Computed values

When self-trapped holes (a peroxide at charge +2) in amorphous In-Ga-Zn oxide (In:Ga:Zn = 1:1:2) (on atoms within a few Å of an O site at the top of the valence band, originally bonded to Zn at 1.95 Å, Zn at 2.02 Å, In at 2.12 Å, In at 2.35 Å, Fermi level at the conduction band minimum, against the perfect film) is calculated with DFT-HSE06 (remark: a learned potential made the glass; not checked against measurements, and a related check on crystals missed; one site in one model), the E^f (q = +2) is 3.33 eV. We ran DFT-r2SCAN on the Ag(i) defect in zircon (ZrSiO4) (remark: this charge state isn't settled) and found that its d_min(Ag–O), q = -2 is 2.26 Å. We ran CCSD(T)//ωB97X-D3(BJ) on gaseous TiCl3(NCO) (name: trichloro(isocyanato)titanium) (remark: not checked against measurements) and found that its vertical ionization potential is 11.40 eV and its first adiabatic ionization energy is 10.97 eV. We ran HSE06 on r2SCAN geometries on a Ga atom (bonded to 4 O; 3.22 Å from the defect) at an O vacancy with one H 2.3 Å away (charge -1; as H on metal; the missing O was bonded to 2 In and 1 Ga; the metals nearest to the vacant site are Ga at 1.4 Å, In at 1.8 Å, In at 2.2 Å, Ga at 3.3 Å and Zn at 3.5 Å) in amorphous InGaZnO4 (cooled at 3 K/ps) (remark: such values missed their lab check; a learned potential made the glass; metals trap two of the electrons, and in HSE06 such forms are almost never as stable as charge +1; the sign means little, as η is near 1) and found that its C_Q (e²qQ/h) of ⁷¹Ga is -15.5 MHz. We ran HSE06 on r2SCAN geometries on a Zn atom (bonded to 4 O; 3.91 Å from the defect) at an O vacancy with one H 2.6 Å away (charge -1; as H on metal; the missing O was bonded to 1 Ga and 2 Zn; the metals nearest to the vacant site are Zn at 1.4 Å, Zn at 1.5 Å, Zn at 1.8 Å, Ga at 2.5 Å and Zn at 2.9 Å) in amorphous Ga-Zn oxide (Ga:Zn = 1:5) (remark: such values missed their lab check; a learned potential made the glass; it may ionize in a larger cell; metals trap two of the electrons, and in HSE06 such forms are almost never as stable as charge +1) and found that its electric quadrupole interaction constant C_Q(⁶⁷Zn) is -15.2 MHz. We ran r2SCAN molecular dynamics on a knocked-on carbon atom in SiC in P63mc (4H polytype, single trajectory of a 97.2 eV PKA on one of the inequivalent sites, coordinated by 4 Si, 192-atom supercell at 0 K, recoil direction about 3° from [0001] and 68° from the direction to a bonded neighbor, impact parameter 0.2 Å with the Si atom 3.1 Å ahead) and found that its excess potential energy over the defect-free crystal at t = 23.91 fs is 46.34 eV, its excess potential energy over the defect-free crystal at t = 35.94 fs is 56.31 eV, its excess potential energy over the defect-free crystal at t = 55.07 fs is 74.59 eV, its excess potential energy over the defect-free crystal at t = 81.55 fs is 67.18 eV, its excess potential energy over the defect-free crystal at t = 120.92 fs is 51.14 eV and its excess potential energy over the defect-free crystal at t = 180.2 fs is 47.91 eV. When Ti(N(CH3)2)2(NH3)Cl2(a) → Ti(N(CH3)2)2(NH3)Cl(a) + Cl(a) on N,Ti-terminated TiN(100) is calculated with harmonic transition-state theory on rev-vdW-DF2 (remark: this method missed its lab check on barriers; a lower minimum than the products' lies just after the saddle), the common logarithm of the rate constant of the back reaction in s⁻¹ per site, at 300 °C and unit coverages is 11.3. We ran r2SCAN+rVV10 on the reaction Si-O + H2S → Si-SH + H-O of one molecule with one Si-O bond in amorphous phase of HfSiO4 (single typical site, bond length 1.66 Å, target Si coordination: 4 O, leaving O coordination: 1 Si and 2 Hf, angles to the bond at O: 100°, 101°) (remark: barely checked against measurements; a learned potential made the glass; probably about 0.2 eV too low, to judge by coupled cluster on molecules; the search is unsure in glasses with a metal; leaves out any barrier to the bond's final parting; a higher saddle may lie on the way) and found that its reaction barrier measured from the free molecule and the empty glass is 2.01 eV and its activation energy Ea from the lowest-energy pre-reaction state at the bond is 1.97 eV. We ran rev-vdW-DF2 on the band of the Ru-C stretch of CH3 bonded to Al and Ru (mixed with the Al-C stretch of CH3 bonded to Al and Ru; one mode per cell) at the reacting site after the step AlMe3 → AlMe2* + Me* on pristine Ru(0001) slab (slab model with a cell area of 1.0 nm²) (remark: such values missed their lab check in r2SCAN+rVV10; the product may have lower forms) and found that its harmonic vibrational wavenumber ν̃ is 393 1/cm. When Re on Ti's site in rutile TiO2 in P42/mnm (net spin 0 μB at charge +3 and 1 μB at charge +2) is calculated with DFT-r2SCAN (remark: depends on the cell's size; the host also self-traps holes; such barriers missed their lab check, and real ones can be far lower), the classical hole-capture energy barrier from the crossing of the configuration-coordinate curves, initial charge +2 is 0.07 eV. When the reaction Mo(N(CH3)2)4* + O* → Mo(CH3NCH2)(N(CH3)2)3* + OH* on Mo(321) precovered with 10.8 O per nm² (periodic surface cell of 1.67 square nanometres) is calculated with harmonic transition-state theory on RPBE//rev-vdW-DF2 (remark: the layer rearranges into a higher form than its reference, and a lower one may exist; may be too fast, as any rise to the separated fragments isn't counted), the log10 k_fwd (s⁻¹ per site, unit coverages) at 200 °C is 1.3, the log10 k_fwd (s⁻¹ per site, unit coverages) at 300 °C is 3.3 and the log10 k_fwd (s⁻¹ per site, unit coverages) at 400 °C is 4.8. We ran LDA on r2SCAN+rVV10 geometries on a free-standing (001) slab of monoclinic (P21/c) HfO2 with 6 cation layers ((2×1) slab cell, clean, 2 Nd-for-Hf substitution and 1 V_O per 53 Å² surface unit cell, dopants in the surface cation plane) (remark: not checked against measurements; includes a lasting rearrangement of the host) and found that its energy of solution of Nd from hexagonal Nd2O3, releasing monoclinic HfO2 is -0.772 eV per Nd and its change in E_vac(dopant side) − E_vac(far side) due to doping is -1.51 eV.